Calculated properties

Calculations on an As-site vacancy in IrAs3 in No. 204 (at the defect's most favorable μ limit) with r2SCAN with HSE06 band edges (remark: further charges may be stable) yield a midgap formation energy of 2.91 eV.